Computed values

AuAlS<sub>2</sub> (001) [No. 15], 11.7 Å thin film by rev-vdW-DF2 => E<sub>vac</sub> − E<sub>CBM</sub> 4.1 eV
ordered Cd<sub>0.5</sub>Hg<sub>0.5</sub>S<sub>0.25</sub>Se<sub>0.75</sub> (11-20) [No. 156], 6.4 Å thin film by DFT-LDA => E<sub>vac</sub> − E<sub>CBM</sub> 4.4 eV
Sc2Se3 [P21/m], (010) surface, 5.7 Å film by HSE => E<sub>vac</sub> − E<sub>CBM</sub> 3.8 eV
ordered Na<sub>0.5</sub>Li<sub>0.5</sub>BeAs (11-20) [No. 164], 9.5 Å thin film by HSE => E<sub>vac</sub> − E<sub>CBM</sub> 3.0 eV
ScBr<sub>3</sub>, 2D form by r²SCAN => E<sub>vac</sub> − E<sub>CBM</sub> 4.1 eV
InGa<sub>2</sub>TeSe<sub>2</sub> [No. 8], 2D form, 1-layer-thick film by rVV10 (remark: doubtful) => E<sub>vac</sub> − E<sub>CBM</sub> 4.4 eV
NaLiZnO<sub>2</sub> (100) [No. 12], 5.3 Å thin film by HSE => E<sub>vac</sub> − E<sub>CBM</sub> 1.5 eV
ordered Mg<sub>0.5</sub>Hg<sub>0.5</sub>S (110) [No. 26], 10.6 Å thin film by r²SCAN+rVV10 => E<sub>vac</sub> − E<sub>CBM</sub> 4.3 eV
VN (110) [No. 109], 6.6 Å thin film by r²SCAN => E<sub>vac</sub> − E<sub>CBM</sub> 2.9 eV
CaAuSb (10-10) [No. 186], 4.0 Å thin film by GGA-PBEsol => E<sub>vac</sub> − E<sub>CBM</sub> 3.6 eV
Ca<sub>4</sub>GeS<sub>5</sub>, (100)-cut slab, ca. 9 Å thick, in the ordered crystal's own setting, outermost Ca sites occupied by Zn by HSEsol => E<sub>vac</sub> − E<sub>CBM</sub> 3.0 eV
Cd<sub>2</sub>ZnS<sub>2</sub>Te (010) [No. 44], 6.3 Å thin film by r²SCAN => E<sub>vac</sub> − E<sub>CBM</sub> 3.9 eV
Li<sub>2</sub>O (311) [No. 225], 13.8 Å thin film by HSE => E<sub>vac</sub> − E<sub>CBM</sub> 1.2 eV
BSe, sheet by LAK => E<sub>vac</sub> − E<sub>CBM</sub> 2.5 eV
RbAu<sub>3</sub>Si (11-20) [No. 160], 6.8 Å thin film by DFT-LDA => E<sub>vac</sub> − E<sub>CBM</sub> 3.8 eV
Ca2Ni3O8 [C2/m], (110) surface, 5.0 Å film by GGA-PBEsol => E<sub>vac</sub> − E<sub>CBM</sub> 4.9 eV
Ba<sub>2</sub>HfO<sub>4</sub> (001) [No. 139], 6.7 Å thin film by PBE0@PBE => E<sub>vac</sub> − E<sub>CBM</sub> 0.6 eV
CdSbO<sub>2</sub>Cl (010) [No. 11], 8.0 Å thin film by vdW-DF3-opt1 => E<sub>vac</sub> − E<sub>CBM</sub> 3.9 eV
Rb<sub>2</sub>Sb<sub>2</sub>Al<sub>2</sub>O<sub>7</sub> (10-10) [No. 164], 14.8 Å thin film by HSEsol => E<sub>vac</sub> − E<sub>CBM</sub> 3.9 eV
SnZnSeTe, 2D form by r²SCAN (remark: doubtful) => E<sub>vac</sub> − E<sub>CBM</sub> 4.6 eV
HgInPSe (11-20) [No. 160], 8.4 Å thin film by HSE => E<sub>vac</sub> − E<sub>CBM</sub> 4.2 eV
Rb<sub>2</sub>CaSn<sub>2</sub>Se<sub>4</sub> (010) [No. 12], 6.2 Å thin film by HSE12 (remark: doubtful: the cell's symmetry or starting geometry may have kept it from a lower structure) => E<sub>vac</sub> − E<sub>CBM</sub> 2.5 eV
ordered Hg<sub>0.2</sub>Zn<sub>0.8</sub>S<sub>0.6</sub>Te<sub>0.4</sub> (010) [No. 8], 8.1 Å thin film by GGA-PBEsol => E<sub>vac</sub> − E<sub>CBM</sub> 3.8 eV
CoC<sub>4</sub>N<sub>2</sub>H<sub>4</sub>Cl<sub>2</sub>, neutral antisite N on the C sublattice in a sheet, 26-atom supercell by r²SCAN (remark: doubtful) => E<sub>vac</sub> − E<sub>CBM</sub> 4.0 eV